Calculated properties

PET-OMat-S (machine-learned potential) gives Si(P) (next to 4 Al) in tetragonal ordered Ga0.2Al0.8P (I-4) (1/15 substitution) a substitution energy E_sub of 2.39 eV. DFT (PBE) gives Co(Fe) in oP10-iron tetraboride (1/8 substitution) a substitution energy E_sub of 0.66 eV.